2×1-reconstructed (100) face of silicon with one hydrogen atom chemisorbed on every dimer atom, band of the C-H stretch of CH bonded to two C and Hf (5 modes per cell) at the reacting site after the step Si-H* + HfCp(NMe2)3 → Si-Hf(C5H5)(NMe2)2* + HNMe2, 1.2 nm² cell
functional: r2SCAN+rVV10
remark: the product may have lower forms
harmonic wavenumber of the band's lowest mode: 3199 cm-1
harmonic wavenumber of the band's highest mode: 3230 cm-1

amorphous SiO2 with 4.1 OH per nm², band of the Hf-N stretch of N bonded to two C and Hf (mixed with the skeletal bend at N bonded to two C and Hf; the lower in wavenumber of 2 such; 2 modes per cell) at the reacting site before the step O-H* + O-Hf(NEtMe)3* → (O)2Hf(NEtMe)2* + HNEtMe (earlier: Hf(NEtMe)4 binds at O-H and loses NEtMe as HNEtMe), 1.5 nm² cell
functional: r2SCAN+rVV10
remark: such values missed their lab check in r2SCAN+rVV10; one small patch, and a learned potential made the glass
harmonic wavenumber of the band's lowest mode: 513 cm-1
harmonic wavenumber of the band's highest mode: 524 cm-1